crystal & space group & case & theory & result \\
\hline
Ni2SbPS6 & P31m & nanosheet, 1 layer & DFT-HSE06 & net magnetic moment 0.2 μB per atom \\
Pt3Au2Cu & - & (100) thin film, about 9 Å thick (on the ordered crystal's own axes) & DFT-PBEsol & work function 5.4 eV \\